Formula & Symmetry & Case & Theory & Remark & Result \\
\hline
reaction Ru(CH2CHCHCH2)(PhEt)(g) + 9 H2(g) → Ru(s) + 7/2 C2H4(g) + 5 CH4(g) & - & PhEt: ethylbenzene & RPBE//rev-vdW-DF2 & this method missed its lab check, putting depositions too far uphill & electronic energy change of the reaction, ΔE -6.13 eV; Gibbs free energy change at 200 °C for gaseous reactants and products each at 1 bar -4.96 eV; Gibbs free energy change at 300 °C for gaseous reactants and products each at 1 bar -4.96 eV; Gibbs free energy change at 400 °C for gaseous reactants and products each at 1 bar -4.93 eV \\
polar Pca2_1 Hf₀.₅Zr₀.₅O₂(001) slab between the (110) faces of two molybdenum electrodes shorted together & - & 8 cation planes thick, ordered alloy, bcc Mo strained to fit the film, abrupt single-domain model, polarization counted from cubic fluorite, with Mg in place of all the outermost cations and 1 O removed for each outermost cation at its top interface, polarized away from the top interface & LDA on r2SCAN+rVV10 geometries & the same calculation in HSE06 missed its lab check; the film became distorted at an interface & electron barrier height for polarization directed away from the interface 2.14 eV; electron Schottky barrier height with polarization pointing toward the interface 1.09 eV; hole barrier height for polarization directed away from the interface 1.85 eV; p-type SBH (polarization into the interface) 2.90 eV \\
zinc-blende ZnS & F-43m & Ge(Zn), net spin moment: 0 μB for charge +2, 1 μB for charge +1 & HSE06 & such values missed their lab check & Franck–Condon shift dFC in charge state +2, from the geometry of charge state +1 0.81 eV; Huang–Rhys factor in charge state +2, starting from the geometry of charge state +1 22; accepting-mode phonon energy ħΩ for charge state +2, along the +2/+1 configuration coordinate 36 meV; Franck–Condon shift dFC in charge state +1, from the geometry of charge state +2 0.82 eV; Huang–Rhys factor in charge state +1, starting from the geometry of charge state +2 25; accepting-mode phonon energy ħΩ for charge state +1, along the +2/+1 configuration coordinate 32 meV \\
Rh & Fm-3m & (7 5 -1) surface plane, miscut from (110), without reconstruction & r2SCAN+rVV10 on rescaled PBEsol geometries & not checked against measurements; run without spin, though a magnetic state lies lower & surface energy 3.10 J m⁻² \\
GaN & - & Fᵢ–Fe(Ga) complex, charge -1, spin 5/2, about Cs symmetry, nucleus: Ga with 4 N at 1.94 to 1.96 Å, 3.2 Å from the atom with the most spin, mean of 3 alike & r2SCAN on HSE06 geometries & the isotropic part lacks core polarization; in a test radical the isotropic part was over 25% off the all-electron value & ⁶⁹Ga isotropic hyperfine coupling 7.85 MHz; b(⁶⁹Ga) (axial hf term, A∥ = a + 2b) 0.95 MHz \\
calcium-doped HfO₂ in the polar Pca2_1 phase, Ca on 6.25% of cation sites with compensating V_O on 3.12% of O sites & - & Hf₃₀Ca₂O₆₂ SQS supercell, one configuration, matched to the polar phase's (111) plane at +2% biaxial strain, own lowest-energy orientation & PBEsol & not checked against measurements & ΔE relative to the polar Pca2_1 film 0.0 meV per formula unit \\
monoclinic ZrO₂ & - & Si(Zr)–Ga(Zr) complex, charge -1, C1 symmetry, local vibrational mode: the 3rd highest of 3 & PBEsol at r2SCAN's lattice & its lab check passed, but had no case like this; may lie within the host's longitudinal optical band & harmonic frequency ω 817 1/cm \\
protonolysis reaction IrF₆(g) + PH₃(g) → Ir(PH₂)F₅(g) + HF(g) & - & - & transition-state theory with Eckart tunneling on r2SCAN-D4//ωB97X-D3(BJ) & the same calculation in ωB97M-V missed its lab check on rates; needs a change of spin, so may be far slower; a path in another spin may be far faster; strong spin-orbit coupling is left out & log10 of the second-order rate constant (cm^3 molecule^-1 s^-1) for the S = 3/2 pathway at 100 °C in the infinite-pressure limit -21.2; log10 of the second-order rate constant (cm^3 molecule^-1 s^-1) for the S = 3/2 pathway at 200 °C in the infinite-pressure limit -19.0; log10 of the second-order rate constant (cm^3 molecule^-1 s^-1) for the S = 3/2 pathway at 300 °C in the infinite-pressure limit -17.5; log10 of the second-order rate constant (cm^3 molecule^-1 s^-1) for the S = 3/2 pathway at 400 °C in the infinite-pressure limit -16.4 \\
1T-HfS₂ & P-3m1 & Ptᵢ & r2SCAN+rVV10 with HSE06 band edges & a lower state may be missing; a further charge may be stable; a charge may not be stable & highest stable charge state 4 e \\
In₂O₃ (amorphous) & - & In atom (neighbours O at 2.05, 2.12, 2.16, 2.18 and 2.20 Å; nearest metal In at 3.17 Å; 2.13 Å from the defect) at an O vacancy (charge +2; the missing O was bonded to 4 In; nearest metals In at 2.1 Å, In at 2.1 Å, In at 2.6 Å, In at 3.0 Å and In at 3.5 Å) & LAK on r2SCAN geometries & such values missed their lab check, which had only other elements; a learned potential made the glass & ¹¹⁵In NQCC (C_Q) 203 MHz; electric-field-gradient (EFG) asymmetry η 0.84 \\
metal-ferroelectric-metal stack of (001)-oriented P4mm BaTiO₃ and Pt(001) electrodes at zero bias & - & 25 cation monolayers, BaO terminal planes, fcc Pt electrodes at the film's in-plane lattice, atomically sharp monodomain model, planes counted starting at the interface from which P points away & r2SCAN+rVV10 & not checked against measurements & average cation charge from Bader analysis in cation layer 25 1.54 e \\
Ni & Fm-3m & under uniaxial tension along [211], all other stress components relaxed & r2SCAN & not checked against measurements; in PBEsol an instability sets in before the peak & engineering tensile strain at peak stress 22.5 % \\